First-principles data

formula & case & theory & distance between the central Ti and the leaving O [Å] & interatomic distance between Ti and F in the new bond [Å] & new bond–leaving group bond angle [deg] \\
\hline
first intermediate in the aqueous cleavage of the Ti-O bond of Ti(OSiH3)2(OH)-OSiH3 (a cluster model of a silicate of Ti) by HF with H3O⁺ & 3 further explicit waters, etchant at 1 mol/L, its parts already together, a path on which the metal first binds the new group; at this point: with the bond whole and a new group other than water on the metal & B3LYP-D4/C-PCM & 1.971 & 1.852 & 162 \\